Simulation summary

Compound & System & Functional & Remark & Result \\
\hline
AlClI2(ads) → AlI2(ads) + Cl(ads) on Al-terminated θ-phase CuAl2(001) & - & optB88-vdW//rev-vdW-DF2 & the same calculation in rev-vdW-DF2 missed its lab check & transition-state energy relative to the adsorbed reactant 0.34 eV; transition-state energy referenced to the vapour-phase reactant -1.87 eV \\
*CCHCHCHCCHCH2CO → *CCHCHCHCCCH2CO + *H over Rh(211) & - & r²SCAN+rVV10//rev-vdW-DF2 & the same calculation in rev-vdW-DF2 missed its lab check; the slab's lower magnetic state isn't used & transition-state energy relative to the adsorbed reactant 0.52 eV \\
the reaction BHI* → BI* + H* on Mo(110) & - & rev-vdW-DF2 & this method missed its lab check; the barrier may be far too high, as the path may not begin at the reactant's lowest pose; only an estimate, as no saddle converged & transition-state energy relative to the adsorbed reactant 0.36 eV \\
the reaction SiHF2* → SiHF* + F* on Ni-terminated δ-Ni2Si(100) (axes b < a < c) & - & rev-vdW-DF2 & this method missed its lab check & transition-state energy relative to the adsorbed reactant 1.00 eV \\
elementary step cyclo[CCHCH(O)CHCHCH]* → cyclo[CCCH(O)CHCHCH]* + H* on the Ru(10-15) surface & - & optB88-vdW//rev-vdW-DF2 & the same calculation in rev-vdW-DF2 missed its lab check & transition-state energy relative to the adsorbed reactant 0.35 eV \\
the reaction Co(NO)* → Co* + NO* on Co/Si-terminated CoSi(100) & - & RPBE//rev-vdW-DF2 & an earlier saddle may be higher & transition-state energy relative to the adsorbed reactant 0.66 eV \\
the reaction SiClF2* → SiClF* + F* on Si-terminated MnP-type RhSi(011) (axes b < a < c) & - & optB88-vdW//rev-vdW-DF2 & the same calculation in rev-vdW-DF2 missed its lab check & transition-state energy relative to the adsorbed reactant 0.24 eV \\
Ta(NH3)I3(ads) → TaI3(ads) + NH3(ads) on ε-TaN(10-11) (N termination) & - & rev-vdW-DF2 & this method missed its lab check; only an estimate, as no saddle converged & transition-state energy relative to the adsorbed reactant 0.65 eV \\
reaction HMe-amd* → Me-amd* + H* on Ni(111) & HMe-amd: N,N'-dimethylacetamidine, Me-amd: N,N'-dimethylacetamidinate & rev-vdW-DF2 & this method missed its lab check & transition-state energy relative to the adsorbed reactant 0.58 eV; transition-state energy referenced to the vapour-phase reactant -1.04 eV \\
elementary step *CH3CHC → *CH2CHC + *H on the Ni/Si-terminated (010) facet of NiSi in the cell setting with b < a < c & - & RPBE//rev-vdW-DF2 & - & transition-state energy relative to the adsorbed reactant 1.05 eV \\
CNH2* → CNH* + H* on C49 TiSi2(021) (Si-terminated, a < c < b setting) & - & optB88-vdW//rev-vdW-DF2 & the same calculation in rev-vdW-DF2 missed its lab check & transition-state energy relative to the adsorbed reactant 1.04 eV \\
CHNH(ads) → HCN(ads) + H(ads) on CoAl(110) with mixed Al/Co termination & - & rev-vdW-DF2 & this method missed its lab check & transition-state energy relative to the adsorbed reactant 1.30 eV \\